DFT results

crystal, space group, system, theory, "B Bader charge (mean of 4 atoms, 1.8 Å from defect centre) [e]", "N Bader charge (mean of 12 atoms, 2.6 Å from defect centre) [e]"
boron nitride (BN), F-43m, "S-on-N substitution, in the q = +1 charge state", r2SCAN, 2.13, -2.18